RPBE//rev-vdW-DF2 gives the elementary step CH₃CHCH₂* + * → CH₃CHCH* + H* on C54-TiSi₂(111) with Si termination a transition-state energy relative to the gas-phase reactant of 0.96 eV. RPBE//rev-vdW-DF2 gives the reaction Mo(C6H6)2* → Mo(cyclo[CCHCHCHCHCH])(C6H6)* + H* on Mo(110) precovered with 4.6 O per nm² (1.75 nm² cell) (remark: any barrier to entering the layer is left out) a transition-state energy relative to the gas-phase reactant of 0.84 eV. r²SCAN+rVV10//rev-vdW-DF2 predicts that the loss of one H atom from adsorbed AlH₂(CH₃) to the Al/Ir-terminated IrAl(110) surface, leaving AlH(CH₃)* and H* (remark: the same calculation in rev-vdW-DF2 missed its lab check) has a transition-state energy relative to the gas-phase reactant of -4.27 eV. optB88-vdW//rev-vdW-DF2 predicts that the reaction Rh(acac)(cod)* → Rh(CH3C(O)CHC(CH2)O)(cod)* + H* on Rh(111) precovered with 5.1 H per nm² (1.57 nm² cell, acac: acetylacetonate, cod: 1,5-cyclooctadiene) (remark: the same calculation in rev-vdW-DF2 missed its lab check on clean surfaces' barriers; any barrier to entering the layer is left out) has a transition-state energy relative to the gas-phase reactant of -2.10 eV. r²SCAN+rVV10//rev-vdW-DF2 gives the dissociation of adsorbed Si₂H₆ into adsorbed SiH₃SiH₂ and H on O-covered, Si-terminated tetragonal MoSi₂(112) (12.1 O nm⁻²) (1.24 nm² cell) (remark: the same calculation in rev-vdW-DF2 missed its lab check on clean surfaces' barriers; the layer has a lower arrangement that the search missed; the surface itself rearranges; may include a further rebuilding of the surface) a transition-state energy relative to the gas-phase reactant of 0.48 eV. r²SCAN+rVV10//rev-vdW-DF2 gives the reaction Ni(iPr-amd)2* → Ni(CH3CH(CH2)NC(CH3)NCH(CH3)CH3)(iPr-amd)* + H* on Al/Ni-terminated NiAl(110) precovered with 8.5 H per nm² (1.64 nm² cell, iPr-amd: N,N'-diisopropylacetamidinate) (remark: the same calculation in rev-vdW-DF2 missed its lab check on clean surfaces' barriers; any barrier to entering the layer is left out) a transition-state energy relative to the gas-phase reactant of 0.12 eV. RPBE//rev-vdW-DF2 gives the reaction SiF4* → SiF3* + F* on Ru(0001) (remark: DFT didn't follow the whole path) a transition-state energy relative to the gas-phase reactant of 1.15 eV. optB88-vdW//rev-vdW-DF2 gives the reaction Al(acac)I2* → AlI2* + acac* on Al-terminated θ-CuAl2(001) (acac: acetylacetonate) (remark: the same calculation in rev-vdW-DF2 missed its lab check; DFT didn't follow the whole path) a transition-state energy relative to the gas-phase reactant of -1.44 eV. rev-vdW-DF2 predicts that the reaction Ni(iPr-amd)2* → Ni(iPr-amd)* + iPr-amd* on Ni/Si-terminated NiSi(111) precovered with 2.6 H per nm² (1.54 nm² cell, iPr-amd: N,N'-diisopropylacetamidinate) (remark: this method missed its lab check on clean surfaces' barriers; the layer rearranges into a higher form than its reference, and a lower one may exist) has a transition-state energy relative to the gas-phase reactant of -3.42 eV and an ETS(covered) − ETS(clean), both relative to the gas phase of -0.73 eV. RPBE//rev-vdW-DF2 predicts that the decomposition of surface-bound HCHO to surface-bound CH₂ and oxygen adatom on Cu(111) has a transition-state energy relative to the gas-phase reactant of 1.79 eV. rev-vdW-DF2 predicts that the reaction Ru(chd)(CO)3* → Ru(cyclo[CH2CHCHCHCHCH])(CO)3* + H* on Al-terminated RuAl(100) (chd: 1,3-cyclohexadiene) (remark: this method missed its lab check; the barrier may be too low, as DFT didn't follow the whole path) has a transition-state energy relative to the gas-phase reactant of -0.54 eV. RPBE//rev-vdW-DF2 gives the elementary step HCHO* → CH₂* + O* on F-covered Ir(111) with 13.6 preadsorbed F atoms per nm² (1.03 nm² cell) (remark: the barrier may be too high, as the path starts above the reactants' lowest state; any barrier to entering the layer is left out) a transition-state energy relative to the gas-phase reactant of 0.98 eV.